Relaxed structures from a DFT study of these cases:
- a P vacancy with added F near the interface of pseudomorphic In0.5Ga0.5As on InP(001)
- a P vacancy near the interface of pseudomorphic In0.5Ga0.5As on InP(001)

They can include metastable forms and reference structures, such as a clean host or a free molecule. Learned potentials proposed many of the starting structures, and made any amorphous part.

A periodic cell (As56FGa24In72P40, net moment 1 μB), relaxed in r2SCAN:
193
Lattice="11.8138 0 0 0 11.8138 0 0 0 35.5036" pbc="T T T"
As 4.38 1.564 0.776
As 10.289 1.564 0.776
As 1.541 4.327 0.777
As 7.449 4.33 0.777
As 4.383 7.472 0.777
As 10.287 7.47 0.777
As 1.541 10.236 0.777
As 7.447 10.234 0.777
Ga 2.961 2.946 2.247
Ga 8.869 2.946 2.247
In 0.008 5.9 2.208
In 5.916 5.901 2.208
Ga 2.961 8.854 2.247
Ga 8.867 8.852 2.247
In 0.008 11.807 2.208
In 5.914 11.807 2.208
As 1.61 1.45 3.694
As 7.517 1.45 3.693
As 4.313 4.443 3.692
As 10.22 4.442 3.693
As 1.61 7.357 3.693
As 7.517 7.357 3.696
As 4.313 10.349 3.693
As 10.219 10.349 3.692
In 0.007 2.947 5.139
In 5.914 2.947 5.138
In 0.007 8.853 5.138
In 5.914 8.854 5.139
Ga 2.961 5.9 5.169
Ga 8.868 5.899 5.17
Ga 2.961 11.806 5.17
Ga 8.868 11.806 5.169
As 4.327 1.472 6.62
As 10.233 1.472 6.62
As 1.596 4.421 6.621
As 7.503 4.42 6.621
As 4.326 7.379 6.621
As 10.234 7.379 6.621
As 1.596 10.327 6.621
As 7.503 10.328 6.621
Ga 2.961 2.946 8.078
Ga 8.868 2.946 8.079
In 0.008 5.9 8.092
In 5.914 5.899 8.091
Ga 2.961 8.853 8.079
Ga 8.868 8.853 8.078
In 0.007 11.806 8.092
In 5.914 11.807 8.092
As 1.604 1.475 9.548
As 7.511 1.476 9.549
As 4.319 4.417 9.549
As 10.225 4.417 9.549
As 1.604 7.382 9.55
As 7.511 7.382 9.548
As 4.319 10.323 9.55
As 10.226 10.324 9.549
In 0.008 2.946 11.023
In 5.915 2.946 11.024
Ga 2.961 5.899 11.008
Ga 8.867 5.901 11.008
In 0.008 8.853 11.024
In 5.916 8.852 11.023
Ga 2.961 11.807 11.008
Ga 8.868 11.807 11.008
As 4.327 1.454 12.478
As 10.235 1.454 12.477
As 1.596 4.437 12.478
As 7.502 4.439 12.478
As 4.328 7.361 12.478
As 10.233 7.362 12.477
As 1.596 10.345 12.478
As 7.504 10.344 12.478
Ga 2.961 2.946 13.92
Ga 8.87 2.948 13.917
Ga 2.963 8.854 13.918
Ga 8.87 8.855 13.921
In 0.006 5.898 13.978
In 5.912 5.897 13.982
In 0.008 11.806 13.981
In 5.913 11.804 13.979
As 1.61 1.501 15.409
As 7.517 1.501 15.4
As 4.311 4.388 15.411
As 10.222 4.388 15.407
As 1.61 7.407 15.4
As 7.517 7.408 15.403
As 4.312 10.298 15.409
As 10.222 10.299 15.411
Ga 8.869 0.001 16.846
Ga 2.953 5.899 16.846
Ga 8.868 5.9 16.844
In 0.01 2.945 16.923
In 5.915 2.936 16.917
In 0.018 8.853 16.916
In 5.917 8.851 16.916
Ga 2.96 11.808 16.853
As 4.375 1.365 18.334
As 10.28 1.373 18.334
As 1.544 4.525 18.335
As 7.459 4.513 18.316
As 4.365 7.278 18.317
As 10.292 7.272 18.314
As 1.553 10.429 18.334
As 7.453 10.44 18.316
In 2.962 2.946 19.909
In 8.884 2.969 19.917
In 5.908 5.891 19.927
In 2.985 8.867 19.916
In 8.877 8.86 19.874
In 11.797 5.883 19.968
In 0.007 11.806 19.959
In 5.9 11.781 19.967
P 7.381 7.405 21.31
P 1.477 1.493 21.398
P 7.383 1.492 21.365
P 4.446 4.402 21.395
P 10.315 4.434 21.432
P 1.477 7.399 21.365
P 4.476 10.274 21.43
P 10.349 10.304 21.395
In 8.871 0.021 22.858
In 5.91 2.916 22.899
In 11.807 2.96 22.898
In 2.933 5.897 22.859
In 0.037 8.858 22.898
In 2.974 11.793 22.858
In 8.78 5.988 22.959
In 5.997 8.771 22.994
P 4.415 1.462 24.354
P 10.356 1.46 24.354
P 7.397 4.345 24.355
P 1.491 4.413 24.354
P 4.35 7.37 24.354
F 7.392 7.377 24.353
P 10.425 7.368 24.355
P 1.489 10.354 24.355
P 7.396 10.42 24.354
In 5.91 0.02 25.848
In 8.873 2.916 25.849
In 0.037 5.894 25.849
In 5.996 5.98 25.758
In 8.786 8.77 25.757
In 2.933 8.857 25.848
In 2.976 2.96 25.854
In 11.806 11.791 25.854
P 1.483 1.469 27.306
P 7.389 1.468 27.339
P 10.344 4.424 27.31
P 4.475 4.46 27.274
P 1.483 7.376 27.339
P 4.441 10.327 27.31
P 10.308 10.293 27.274
P 7.39 7.375 27.394
In 0.007 2.946 28.786
In 5.902 2.97 28.778
In 2.986 5.887 28.779
In 8.875 5.892 28.82
In 5.908 8.859 28.819
In 11.797 8.866 28.778
In 2.961 11.806 28.786
In 8.88 11.781 28.779
P 4.433 1.483 30.259
P 10.338 1.472 30.26
P 1.495 4.415 30.26
P 7.395 4.405 30.281
P 4.423 7.382 30.281
P 10.348 7.386 30.281
P 1.484 10.32 30.26
P 7.398 10.33 30.281
In 5.914 0.004 31.721
In 0.019 5.899 31.721
In 5.916 5.901 31.724
In 0.009 11.807 31.715
In 2.96 2.945 31.756
In 8.869 2.935 31.762
In 2.95 8.853 31.762
In 8.867 8.851 31.765
P 1.478 1.445 33.219
P 7.385 1.445 33.23
P 4.443 4.445 33.221
P 10.354 4.444 33.216
P 1.478 7.352 33.23
P 7.385 7.352 33.227
P 4.441 10.356 33.216
P 10.353 10.355 33.221
In 0.008 2.946 34.667
In 5.914 2.949 34.671
In 2.964 5.898 34.725
In 8.871 5.896 34.72
In 0.005 8.854 34.671
In 5.912 8.856 34.666
In 2.961 11.806 34.721
In 8.869 11.803 34.725

A periodic cell (As56FGa24In72P40, net moment 1 μB), relaxed in r2SCAN:
193
Lattice="11.8138 0 0 0 11.8138 0 0 0 35.5036" pbc="T T T"
As 4.36 1.569 0.766
As 10.268 1.57 0.777
As 1.523 4.331 0.763
As 7.426 4.331 0.768
As 4.361 7.476 0.777
As 10.267 7.476 0.774
As 1.522 10.241 0.768
As 7.425 10.243 0.763
Ga 2.94 2.951 2.237
Ga 8.846 2.953 2.242
In 5.896 5.903 2.202
In 11.804 5.902 2.197
Ga 2.938 8.859 2.242
Ga 8.844 8.861 2.238
In 5.894 11.811 2.198
In 11.802 11.809 2.201
As 1.589 1.455 3.686
As 7.494 1.455 3.687
As 4.291 4.447 3.686
As 10.199 4.449 3.687
As 1.587 7.361 3.687
As 7.496 7.363 3.687
As 4.291 10.356 3.687
As 10.197 10.354 3.687
In 5.893 2.951 5.132
In 11.8 2.951 5.131
In 5.893 8.859 5.131
In 11.799 8.858 5.132
Ga 2.94 5.904 5.163
Ga 8.848 5.906 5.164
Ga 2.94 11.812 5.164
Ga 8.846 11.812 5.163
As 4.305 1.478 6.615
As 10.212 1.478 6.614
As 1.574 4.425 6.614
As 7.482 4.426 6.614
As 4.305 7.385 6.614
As 10.212 7.385 6.616
As 1.574 10.332 6.614
As 7.481 10.332 6.615
Ga 2.939 2.951 8.073
Ga 8.846 2.951 8.072
In 5.893 5.905 8.085
In 11.8 5.905 8.086
Ga 2.939 8.858 8.072
Ga 8.846 8.859 8.073
In 5.893 11.812 8.086
In 11.8 11.812 8.085
As 1.582 1.481 9.544
As 7.49 1.481 9.543
As 4.297 4.423 9.543
As 10.204 4.422 9.543
As 1.583 7.388 9.544
As 7.489 7.388 9.544
As 4.297 10.329 9.543
As 10.204 10.33 9.543
In 5.893 2.952 11.017
In 11.8 2.952 11.017
Ga 2.94 5.905 11.003
Ga 8.846 5.904 11.002
In 5.893 8.859 11.018
In 11.8 8.859 11.017
Ga 2.939 11.811 11.002
Ga 8.847 11.812 11.003
As 4.305 1.46 12.471
As 10.212 1.46 12.472
As 1.574 4.444 12.473
As 7.481 4.443 12.473
As 4.305 7.367 12.472
As 10.212 7.367 12.47
As 1.574 10.35 12.473
As 7.482 10.35 12.473
Ga 2.94 2.951 13.912
Ga 8.847 2.951 13.912
Ga 2.94 8.858 13.912
Ga 8.848 8.857 13.912
In 5.893 -0.001 13.973
In 5.893 5.905 13.973
In 11.799 5.906 13.973
In 11.8 11.813 13.973
As 1.589 1.507 15.401
As 7.495 1.507 15.401
As 4.292 4.395 15.4
As 10.197 4.396 15.4
As 1.587 7.415 15.401
As 7.496 7.413 15.4
As 4.292 10.303 15.4
As 10.199 10.302 15.4
Ga 2.938 5.903 16.837
Ga 8.845 5.902 16.84
Ga 2.94 11.811 16.84
Ga 8.846 11.809 16.837
In 5.894 2.952 16.911
In 11.802 2.954 16.908
In 5.896 8.86 16.909
In 11.803 8.862 16.912
As 4.353 1.374 18.32
As 10.26 1.373 18.312
As 1.53 4.527 18.322
As 7.433 4.527 18.325
As 4.353 7.28 18.312
As 10.26 7.281 18.315
As 1.531 10.438 18.325
As 7.434 10.438 18.322
In 11.801 0.007 19.942
In 2.941 2.948 19.897
In 8.846 2.94 19.89
In 5.883 5.903 19.942
In 11.798 5.906 19.94
In 2.95 8.858 19.892
In 8.848 8.855 19.889
In 5.891 11.812 19.948
P 1.457 1.501 21.389
P 7.364 1.493 21.387
P 4.42 4.403 21.387
P 10.333 4.394 21.368
P 1.466 7.402 21.369
P 7.354 7.406 21.369
P 4.428 10.31 21.388
P 10.329 10.319 21.368
In 8.841 5.896 22.827
In 0.001 2.974 22.908
In 5.895 2.95 22.901
In 2.917 5.889 22.867
In 5.918 8.871 22.908
In 11.807 8.863 22.87
In 2.94 11.809 22.861
In 8.834 11.787 22.866
P 4.412 1.466 24.344
P 10.319 1.466 24.311
P 7.379 4.437 24.341
P 4.412 7.373 24.311
P 10.318 7.371 24.26
P 1.467 10.339 24.342
P 1.437 4.469 24.376
P 7.41 10.309 24.375
In 11.804 0.024 25.82
In 8.844 2.921 25.818
In 2.927 2.963 25.817
In 5.865 5.899 25.819
In 2.969 8.86 25.82
In 5.908 11.796 25.818
In 11.718 5.984 25.914
In 8.928 8.774 25.914
P 1.48 1.472 27.297
P 7.352 1.474 27.297
P 10.326 4.343 27.297
P 4.419 4.409 27.297
P 1.545 7.379 27.298
P 7.285 7.381 27.298
F 10.323 7.381 27.302
P 4.418 10.352 27.297
P 10.323 10.418 27.297
In 8.931 5.989 28.696
In 11.716 8.774 28.695
In 8.842 0.026 28.789
In 11.806 2.921 28.787
In 5.91 2.966 28.793
In 2.97 5.899 28.788
In 5.864 8.863 28.789
In 2.925 11.795 28.794
P 4.412 1.482 30.249
P 7.415 4.457 30.217
P 1.432 10.288 30.216
P 10.319 1.481 30.282
P 1.468 4.421 30.253
P 4.412 7.388 30.283
P 10.318 7.391 30.34
P 7.378 10.324 30.254
In 2.941 2.951 31.746
In 8.835 2.975 31.738
In 5.919 5.891 31.698
In 11.809 5.897 31.738
In 2.916 8.87 31.739
In 0 11.785 31.698
In 5.894 11.811 31.706
In 8.84 8.865 31.783
P 1.456 1.445 33.204
P 7.365 1.456 33.205
P 10.329 4.442 33.225
P 4.429 4.452 33.205
P 1.467 7.359 33.226
P 7.354 7.355 33.227
P 4.418 10.357 33.205
P 10.332 10.369 33.227
In 8.847 0.01 34.714
In 5.892 2.95 34.655
In 11.802 2.94 34.66
In 2.952 5.904 34.714
In 8.849 5.905 34.717
In 5.882 8.859 34.661
In 11.799 8.856 34.663
In 2.941 11.812 34.707

A periodic cell (As56FGa24In72P40, charge -1), relaxed in r2SCAN:
193
Lattice="11.8138 0 0 0 11.8138 0 0 0 35.5036" pbc="T T T"
As 4.387 1.556 0.784
As 10.296 1.557 0.784
As 1.547 4.321 0.784
As 7.455 4.323 0.785
As 4.389 7.465 0.785
As 10.294 7.463 0.785
As 1.547 10.23 0.785
As 7.453 10.227 0.785
In 0.014 5.893 2.218
In 5.923 5.895 2.219
In 0.014 11.801 2.219
In 5.921 11.8 2.218
Ga 2.967 2.939 2.255
Ga 8.875 2.939 2.255
Ga 2.967 8.847 2.255
Ga 8.873 8.845 2.256
As 1.616 1.445 3.704
As 7.523 1.445 3.702
As 4.319 4.435 3.702
As 10.226 4.434 3.702
As 1.616 7.352 3.702
As 7.523 7.352 3.705
As 4.319 10.341 3.702
As 10.225 10.341 3.702
In 0.014 2.94 5.152
In 5.921 2.94 5.151
Ga 2.968 5.893 5.179
Ga 8.875 5.893 5.18
In 0.014 8.847 5.151
In 5.92 8.848 5.152
Ga 2.968 11.8 5.18
Ga 8.874 11.8 5.179
As 4.333 1.464 6.631
As 10.239 1.464 6.631
As 1.603 4.416 6.631
As 7.509 4.415 6.631
As 4.332 7.371 6.631
As 10.24 7.371 6.631
As 1.603 10.322 6.631
As 7.51 10.323 6.631
Ga 2.968 2.94 8.089
Ga 8.874 2.939 8.089
In 0.014 5.894 8.108
In 5.921 5.893 8.107
Ga 2.968 8.846 8.089
Ga 8.875 8.847 8.089
In 0.014 11.8 8.107
In 5.921 11.8 8.107
As 1.611 1.471 9.56
As 7.518 1.471 9.561
As 4.325 4.407 9.56
As 10.232 4.408 9.561
As 1.611 7.378 9.561
As 7.518 7.378 9.559
As 4.325 10.314 9.561
As 10.232 10.314 9.56
In 0.015 2.939 11.039
In 5.922 2.939 11.04
Ga 2.968 5.892 11.019
Ga 8.874 5.893 11.019
In 0.015 8.847 11.04
In 5.923 8.845 11.039
Ga 2.968 11.8 11.019
Ga 8.875 11.799 11.019
As 4.333 1.444 12.49
As 10.241 1.444 12.489
As 1.604 4.433 12.49
As 7.51 4.434 12.49
As 4.335 7.351 12.489
As 10.24 7.352 12.489
As 1.604 10.341 12.49
As 7.512 10.339 12.49
Ga 2.969 2.938 13.93
Ga 8.877 2.94 13.927
Ga 2.971 8.846 13.928
Ga 8.878 8.847 13.93
In 0.013 5.891 13.993
In 5.92 5.89 13.997
In 0.015 11.799 13.996
In 5.921 11.797 13.994
As 1.618 1.496 15.42
As 7.525 1.496 15.412
As 4.319 4.377 15.423
As 10.229 4.378 15.419
As 1.618 7.403 15.413
As 7.525 7.403 15.415
As 4.32 10.287 15.421
As 10.23 10.288 15.423
Ga 8.875 5.892 16.848
In 0.018 2.937 16.935
In 5.923 2.929 16.931
Ga 2.962 5.891 16.852
In 0.025 8.845 16.93
In 5.925 8.842 16.929
Ga 2.968 11.8 16.857
Ga 8.876 11.806 16.851
As 4.382 1.353 18.345
As 10.285 1.362 18.344
As 1.555 4.518 18.345
As 7.47 4.508 18.328
As 4.372 7.266 18.329
As 10.296 7.261 18.327
As 1.565 10.422 18.345
As 7.464 10.432 18.328
In 2.971 2.937 19.908
In 8.893 2.959 19.917
In 5.918 5.884 19.929
In 8.884 8.849 19.877
In 2.994 8.858 19.917
In 11.806 5.874 19.967
In 0.016 11.796 19.957
In 5.908 11.771 19.967
P 7.392 7.394 21.324
P 1.487 1.483 21.404
P 7.392 1.482 21.372
P 4.456 4.391 21.402
P 10.326 4.422 21.438
P 1.486 7.39 21.372
P 4.486 10.263 21.439
P 10.359 10.294 21.401
In 8.88 0.009 22.856
In 0.004 2.949 22.895
In 5.92 2.907 22.898
In 2.944 5.886 22.856
In 0.046 8.848 22.898
In 2.983 11.783 22.854
In 8.797 5.971 22.954
In 6.005 8.764 22.991
P 10.366 1.449 24.359
P 4.423 1.451 24.36
P 7.408 4.335 24.362
P 1.502 4.403 24.359
P 4.361 7.358 24.36
F 7.404 7.365 24.37
P 10.434 7.357 24.362
P 1.5 10.345 24.361
P 7.407 10.409 24.36
In 5.919 0.01 25.846
In 8.883 2.904 25.847
In 0.049 5.883 25.847
In 6.009 5.972 25.755
In 2.943 8.848 25.845
In 8.794 8.757 25.754
In 2.986 2.951 25.851
In 0.002 11.78 25.852
P 1.491 1.46 27.312
P 7.398 1.459 27.345
P 10.353 4.415 27.315
P 4.484 4.451 27.28
P 1.493 7.368 27.345
P 4.45 10.318 27.316
P 10.317 10.284 27.28
P 7.399 7.365 27.403
In 0.016 2.937 28.786
In 5.91 2.962 28.777
In 2.994 5.878 28.779
In 8.885 5.882 28.822
In 5.917 8.85 28.82
In 11.805 8.857 28.777
In 2.97 11.797 28.786
In 8.889 11.773 28.779
P 4.441 1.474 30.265
P 10.345 1.464 30.266
P 1.503 4.408 30.266
P 7.402 4.396 30.287
P 4.431 7.374 30.287
P 10.357 7.378 30.287
P 1.492 10.312 30.266
P 7.406 10.323 30.288
In 0.027 5.891 31.725
In 5.924 5.893 31.727
In 0.016 11.8 31.718
In 5.921 11.81 31.724
In 2.968 2.937 31.759
In 8.876 2.926 31.766
In 2.958 8.846 31.765
In 8.875 8.843 31.768
P 1.485 1.438 33.226
P 7.392 1.437 33.237
P 4.45 4.437 33.228
P 10.361 4.436 33.223
P 1.486 7.345 33.237
P 7.392 7.345 33.233
P 4.448 10.349 33.223
P 10.36 10.348 33.228
In 0.015 2.938 34.674
In 5.921 2.941 34.678
In 2.971 5.891 34.731
In 8.879 5.889 34.726
In 0.012 8.847 34.678
In 5.919 8.849 34.673
In 2.968 11.799 34.727
In 8.876 11.796 34.731

A periodic cell (As56FGa24In72P40, charge -1), relaxed in r2SCAN:
193
Lattice="11.8138 0 0 0 11.8138 0 0 0 35.5036" pbc="T T T"
As 4.375 1.575 0.767
As 10.285 1.573 0.763
As 1.536 4.341 0.779
As 7.443 4.341 0.775
As 4.374 7.485 0.762
As 10.285 7.484 0.768
As 1.536 10.248 0.767
As 7.442 10.247 0.779
In 0.002 0.006 2.199
In 5.908 0.009 2.203
Ga 2.959 2.957 2.241
Ga 8.866 2.955 2.237
In 0 5.913 2.204
In 5.906 5.916 2.198
Ga 2.956 8.865 2.236
Ga 8.864 8.862 2.241
As 1.605 1.462 3.688
As 7.513 1.464 3.689
As 4.309 4.455 3.688
As 10.213 4.452 3.689
As 1.605 7.371 3.688
As 7.511 7.369 3.689
As 4.307 10.36 3.687
As 10.215 10.361 3.688
In 0.003 2.959 5.134
In 5.911 2.961 5.135
In 0.004 8.866 5.134
In 5.91 8.866 5.134
Ga 2.956 0.004 5.163
Ga 8.864 0.004 5.163
Ga 2.956 5.912 5.163
Ga 8.861 5.91 5.164
As 4.321 1.484 6.615
As 10.228 1.483 6.616
As 1.591 4.434 6.616
As 7.498 4.434 6.619
As 4.321 7.391 6.616
As 10.228 7.39 6.615
As 1.591 10.341 6.618
As 7.498 10.341 6.616
In 0.002 0.005 8.09
In 5.909 0.005 8.089
Ga 2.956 2.959 8.072
Ga 8.864 2.958 8.074
In 0.002 5.912 8.089
In 5.909 5.913 8.091
Ga 2.956 8.865 8.073
Ga 8.863 8.865 8.072
As 1.599 1.49 9.546
As 7.506 1.489 9.546
As 4.313 4.427 9.546
As 10.221 4.427 9.546
As 1.599 7.396 9.546
As 7.506 7.397 9.546
As 4.314 10.334 9.546
As 10.22 10.334 9.546
Ga 2.956 0.004 11.002
Ga 8.863 0.004 11.002
In 0.002 2.957 11.023
In 5.909 2.957 11.022
Ga 2.956 5.911 11.002
Ga 8.863 5.911 11.002
In 0.002 8.864 11.022
In 5.909 8.864 11.023
As 4.321 1.463 12.476
As 10.228 1.463 12.476
As 1.592 4.451 12.475
As 7.499 4.451 12.473
As 4.321 7.369 12.476
As 10.228 7.37 12.476
As 1.592 10.358 12.474
As 7.499 10.358 12.476
Ga 2.956 2.957 13.912
Ga 8.862 2.958 13.911
Ga 2.956 8.864 13.911
Ga 8.864 8.864 13.912
In 0.003 0.003 13.978
In 5.91 0.003 13.979
In 0.004 5.91 13.978
In 5.911 5.909 13.978
As 1.605 1.514 15.403
As 7.512 1.516 15.404
As 4.309 4.397 15.404
As 10.214 4.399 15.403
As 1.605 7.423 15.404
As 7.513 7.421 15.403
As 4.308 10.305 15.404
As 10.215 10.305 15.404
Ga 2.957 0.004 16.836
Ga 8.865 0.006 16.833
Ga 2.959 5.911 16.833
Ga 8.866 5.912 16.835
In 0.001 2.955 16.913
In 5.907 2.953 16.917
In 0.003 8.863 16.916
In 5.909 8.861 16.913
As 4.364 1.375 18.328
As 10.275 1.376 18.324
As 1.546 4.537 18.315
As 7.452 4.537 18.317
As 4.365 7.285 18.324
As 10.274 7.286 18.327
As 1.546 10.444 18.323
As 7.453 10.444 18.315
In 0.005 0.002 19.943
In 2.946 2.957 19.887
In 8.861 2.96 19.883
In 0.012 5.911 19.937
In 5.911 5.909 19.936
In 2.955 8.866 19.892
In 8.863 8.874 19.886
In 5.909 11.807 19.938
P 1.469 1.504 21.389
P 7.382 1.496 21.369
P 4.432 4.411 21.371
P 10.356 4.407 21.37
P 1.477 7.41 21.387
P 7.378 7.42 21.37
P 4.44 10.312 21.389
P 10.346 10.32 21.387
In 8.87 5.916 22.823
In 2.958 0.004 22.855
In 8.879 0.027 22.86
In 11.794 2.943 22.903
In 5.905 2.951 22.866
In 2.979 5.925 22.861
In 5.897 8.84 22.903
In 0.003 8.863 22.895
P 4.43 1.475 24.341
P 1.485 4.442 24.312
P 7.393 4.444 24.263
P 10.332 7.377 24.34
P 1.485 10.349 24.344
P 7.392 10.349 24.311
P 10.301 1.505 24.376
P 4.459 7.347 24.375
In 11.803 0.018 25.812
In 2.929 2.954 25.814
In 0.032 5.916 25.814
In 2.97 8.851 25.811
In 8.868 8.893 25.812
In 5.906 11.789 25.814
In 8.785 3.038 25.907
In 5.989 5.834 25.906
P 7.387 1.397 27.297
P 1.479 1.463 27.297
P 4.353 4.435 27.297
F 7.388 4.434 27.306
P 10.427 4.433 27.297
P 1.478 7.406 27.297
P 7.386 7.47 27.297
P 4.417 10.342 27.297
P 10.36 10.34 27.297
In 5.996 3.042 28.689
In 8.777 5.822 28.688
In 2.971 0.02 28.79
In 0.033 2.952 28.784
In 2.928 5.915 28.783
In 11.801 8.848 28.788
In 5.906 8.893 28.782
In 8.869 11.787 28.784
P 4.465 1.527 30.216
P 10.296 7.356 30.215
P 1.485 10.332 30.249
P 10.333 1.49 30.253
P 1.486 4.427 30.282
P 7.393 4.423 30.341
P 4.43 7.394 30.252
P 7.392 10.333 30.282
In 0.004 0.004 31.703
In 5.898 0.03 31.694
In 2.982 2.945 31.735
In 5.904 5.919 31.736
In 11.792 5.924 31.694
In 8.877 8.839 31.734
In 2.957 8.864 31.743
In 8.873 2.949 31.779
P 7.379 1.447 33.227
P 1.48 1.458 33.205
P 4.431 4.457 33.226
P 10.357 4.46 33.227
P 1.468 7.363 33.204
P 7.383 7.374 33.227
P 4.441 10.371 33.204
P 10.346 10.359 33.204
In 2.956 0.003 34.706
In 0.016 2.957 34.66
In 5.913 2.961 34.662
In 2.945 5.911 34.712
In 8.863 5.909 34.716
In 0.005 8.866 34.653
In 5.91 8.877 34.659
In 8.864 11.804 34.713

A periodic cell (As56FGa24In72P40, charge -1), relaxed in r2SCAN:
193
Lattice="11.8138 0 0 0 11.8138 0 0 0 35.5036" pbc="T T T"
As 4.367 1.567 0.76
As 10.274 1.567 0.771
As 1.529 4.33 0.756
As 7.432 4.33 0.761
As 4.367 7.474 0.771
As 10.274 7.474 0.767
As 1.528 10.241 0.761
As 7.431 10.242 0.757
Ga 2.946 2.949 2.229
Ga 8.852 2.952 2.234
In 5.902 5.901 2.196
In 11.81 5.899 2.191
Ga 2.944 8.857 2.234
Ga 8.85 8.859 2.229
In 5.9 11.809 2.192
In 11.808 11.807 2.196
As 1.595 1.454 3.681
As 7.5 1.454 3.681
As 4.297 4.444 3.681
As 10.205 4.446 3.682
As 1.593 7.36 3.682
As 7.502 7.362 3.682
As 4.297 10.352 3.681
As 10.203 10.35 3.682
In 5.899 2.949 5.128
In 11.806 2.949 5.127
In 5.899 8.856 5.127
In 11.805 8.855 5.128
Ga 2.946 5.902 5.155
Ga 8.854 5.904 5.156
Ga 2.946 11.81 5.156
Ga 8.852 11.809 5.156
As 4.311 1.474 6.61
As 10.217 1.474 6.609
As 1.58 4.424 6.61
As 7.488 4.425 6.609
As 4.31 7.38 6.609
As 10.217 7.381 6.612
As 1.58 10.331 6.609
As 7.487 10.331 6.61
Ga 2.945 2.949 8.066
Ga 8.853 2.949 8.065
In 5.899 5.902 8.082
In 11.806 5.902 8.084
Ga 2.945 8.856 8.065
Ga 8.852 8.856 8.066
In 5.899 11.809 8.083
In 11.806 11.809 8.082
As 1.588 1.48 9.539
As 7.496 1.48 9.539
As 4.303 4.418 9.539
As 10.209 4.417 9.539
As 1.589 7.387 9.539
As 7.495 7.387 9.539
As 4.303 10.324 9.539
As 10.21 10.325 9.539
In 5.9 2.949 11.015
In 11.806 2.949 11.016
Ga 2.946 5.902 10.996
Ga 8.852 5.902 10.995
In 5.899 8.856 11.016
In 11.807 8.856 11.015
Ga 2.946 11.809 10.995
Ga 8.853 11.809 10.996
As 4.311 1.454 12.467
As 10.218 1.454 12.469
As 1.581 4.442 12.469
As 7.488 4.442 12.469
As 4.311 7.361 12.469
As 10.218 7.361 12.466
As 1.582 10.349 12.469
As 7.489 10.349 12.469
Ga 2.947 2.948 13.905
Ga 8.854 2.948 13.905
Ga 2.947 8.855 13.905
Ga 8.855 8.854 13.905
In 5.9 5.902 13.971
In 11.806 5.904 13.97
In 5.9 11.81 13.971
In 11.807 11.81 13.972
As 1.596 1.507 15.397
As 7.502 1.507 15.397
As 4.299 4.39 15.397
As 10.205 4.391 15.396
As 1.595 7.414 15.397
As 7.503 7.413 15.397
As 4.298 10.298 15.397
As 10.206 10.296 15.396
Ga 2.946 5.901 16.827
Ga 8.853 5.9 16.83
Ga 2.948 11.809 16.83
Ga 8.854 11.807 16.827
In 5.902 2.95 16.908
In 11.81 2.952 16.905
In 5.904 8.858 16.905
In 11.811 8.859 16.909
As 4.359 1.369 18.316
As 10.267 1.369 18.308
As 1.54 4.527 18.318
As 7.444 4.527 18.321
As 4.359 7.276 18.308
As 10.266 7.276 18.311
As 1.541 10.437 18.321
As 7.444 10.437 18.317
In 11.81 0.006 19.931
In 2.952 2.947 19.885
In 8.857 2.939 19.879
In 5.893 5.902 19.93
In 11.808 5.905 19.929
In 2.96 8.856 19.88
In 8.859 8.854 19.878
In 5.901 11.812 19.936
P 1.467 1.5 21.382
P 7.375 1.492 21.381
P 4.43 4.402 21.381
P 10.343 4.393 21.363
P 1.476 7.401 21.363
P 7.365 7.405 21.362
P 4.439 10.308 21.382
P 10.339 10.317 21.363
In 8.852 5.897 22.815
In 2.951 11.81 22.848
In 0.013 2.974 22.896
In 5.906 2.951 22.889
In 2.929 5.889 22.855
In 0.004 8.863 22.859
In 5.929 8.871 22.896
In 8.845 11.788 22.854
P 4.423 1.465 24.337
P 10.331 1.465 24.305
P 7.391 4.437 24.334
P 4.423 7.373 24.305
P 10.329 7.371 24.255
P 1.479 10.339 24.334
P 1.45 4.468 24.369
P 7.421 10.31 24.368
In 0.003 0.024 25.808
In 8.855 2.921 25.806
In 2.939 2.964 25.804
In 5.877 5.899 25.807
In 2.98 8.861 25.808
In 5.92 11.797 25.805
In 11.732 5.982 25.899
In 8.938 8.777 25.899
P 1.492 1.473 27.29
P 7.363 1.475 27.291
P 10.338 4.343 27.29
P 4.431 4.41 27.291
P 1.556 7.38 27.29
P 7.296 7.382 27.29
F 10.333 7.38 27.298
P 4.429 10.352 27.29
P 10.335 10.417 27.29
In 8.944 5.991 28.681
In 11.727 8.774 28.683
In 8.854 0.026 28.777
In 0.003 2.921 28.776
In 5.921 2.966 28.782
In 2.98 5.9 28.776
In 5.875 8.863 28.776
In 2.936 11.796 28.782
P 4.423 1.482 30.242
P 1.478 4.422 30.245
P 7.426 4.458 30.209
P 1.443 10.289 30.21
P 7.388 10.325 30.246
P 10.329 1.481 30.275
P 4.422 7.388 30.275
P 10.328 7.391 30.333
In 2.949 2.95 31.736
In 8.843 2.974 31.727
In 0.004 5.896 31.728
In 5.929 5.89 31.687
In 2.925 8.869 31.728
In 0.009 11.785 31.688
In 5.903 11.81 31.696
In 8.849 8.864 31.771
P 1.464 1.445 33.198
P 7.373 1.456 33.198
P 10.337 4.441 33.218
P 4.437 4.452 33.197
P 1.475 7.358 33.219
P 7.362 7.355 33.22
P 4.426 10.357 33.198
P 10.34 10.368 33.219
In 5.899 2.949 34.647
In 8.854 0.008 34.706
In 11.808 2.938 34.652
In 2.959 5.903 34.705
In 8.856 5.904 34.708
In 5.889 8.858 34.653
In 11.806 8.855 34.655
In 2.949 11.811 34.699
